Simulation summary

Q: What does optPBE-vdW give for the (001) face of tetragonal Bi$_{2}$GaBa$_{7}$O$_{2}$ in I4/mmm, #139 (film 14.4 angstroms in thickness)?
A: The work function Φ is 2.74 eV.

Q: What does r2SCAN give for the (110) face of cubic W$_{2}$NbTa in Fm-3m, #225 (film 6.8 angstroms in thickness)?
A: The work function Φ is 4.81 eV.

Q: What does HSE06 give for the (010) surface of Sr3PdP4 in Immm (13.6 Å film)?
A: The work function Φ is 3.36 eV.

Q: What does HSE06 give for the (11-20) face of rhombohedral AlNiPtCo in R3m, #160 (film 5.4 angstroms in thickness) (remark: doubtful)?
A: The work function Φ is 4.35 eV.